Computed values

formula	space group	case	functional	remark	result
Ge3S4Se2	C2/m	-	rev-vdW-DF2	-	formation enthalpy -0.3 eV per atom
CuMgP	P4/nmm	-	rVV10	doubtful: the gap is so narrow that the bands may be crossed or inverted	calculated bandgap 0.1 eV
ordered Ca0.25Ba0.75	Fm-3m	-	PET-OMAD-S (machine-learned potential)	without LO-TO splitting	highest phonon wavenumber at q = 0 (without LO–TO splitting) 111 cm⁻¹
In4N3P	P3m1	-	HSEsol+SOC	-	density of states N(E) averaged over approximately E_F ± 0.2 eV 0.064 states/eV per atom
ordered HgSe0.4Te0.6	R3m	-	Stillinger-Weber (force field)	without LO-TO splitting	highest phonon wavenumber at q = 0 (without LO–TO splitting) 206 cm⁻¹
Pt3Ba	R-3m	-	PET-OMat-S (machine-learned potential)	-	softest optical mode frequency at q = 0 (negative if unstable) 19.64 cm⁻¹
Be2STe	I-42d	+2.4% biaxial strain in the (001) plane	GAM	-	ΔE vs. the undeformed cell 7.706 meV per atom; average of the two in-plane principal stresses (tension taken as positive) 2.742 GPa
Cd4ZnTe5	R3m	-	DFT-r2SCAN	-	formation enthalpy -0.6 eV per atom
ZnAgPd2	P4/mmm	keeping the Au2AgZn lattice	r²SCAN+D3(BJ)-ATM	-	density of states N(E) averaged over approximately E_F ± 0.2 eV 0.240 states/eV per atom
Zn2BeMgSe4	P3m1	-	SevenNet-0 (machine-learned potential)	-	V/N 23 Å^3/atom
HgCd5Te6	P31m	-	PET-OMat-S (machine-learned potential)	-	V/N 36 Å^3/atom
LuNaTe2	R-3m	-	DFT-PBEsol	-	static dielectric constant κ 16
VW3GeSi7	P4mm	-	DFT-r2SCAN	-	density of states N(E) averaged over approximately E_F ± 0.4 eV 0.218 states/eV per atom
ordered Mg0.5Cd0.5S0.25Se0.5Te0.25	Amm2	-	PET-OMat-S (machine-learned potential)	-	formation enthalpy -0.9 eV per atom
ordered Ga0.25Al0.75As0.75Sb0.25	P3m1	-2.4% equibiaxial strain in (0001)	DFT-HSE06	-	V/N 24 Å^3/atom
Rh4CuCoTi6	I4/mmm	-	DFT-PBEsol	doubtful: the cell and its end members may not have kept one structure	mixing energy relative to Ti3CoRh2 and Ti3CuRh2 in the P4/mmm structure 7.223 meV per atom